First-principles data

CuBe₃AlO₅ (P3m1, No. 156) / r2SCAN, quasi-harmonic to first order / average linear CTE at 300 K (r2SCAN) 5.2 ×10⁻⁶ K⁻¹ / linear thermal expansivity α averaged from 300 K to 1000 K using the r2SCAN meta-GGA 7.9 ×10⁻⁶ K⁻¹ / r2SCAN Grüneisen parameter γ at 300 K 1.02 / constant-volume thermal pressure coefficient at 300 K from the r2SCAN functional 3.13 MPa/K